1. L21 AlRu₂Nb, +1.5% strain applied along the [111] axis: SevenNet-0 (machine-learned potential) (remark: without LO-TO splitting) top optical phonon 270 cm-1
2. Sn₂NiZnY (#119), using the YZnNiGe₂ cell parameters: r²SCAN (remark: without LO-TO splitting) top optical phonon 294 cm-1
3. BiIn₄ (#164), uniaxially strained by +1.6% along [11̄00], zero transverse strain: PBEsol (remark: without LO-TO splitting) top optical phonon 113 cm-1
4. Sn₂GeS₂Se₄ (#156): optB88-vdW (remark: without LO-TO splitting) top optical phonon 304 cm-1